1. NiZnS₄(010) surface (space group P2₁/c, No. 14), 8.6 Å thin film: LDA surface energy 0.59 J/m2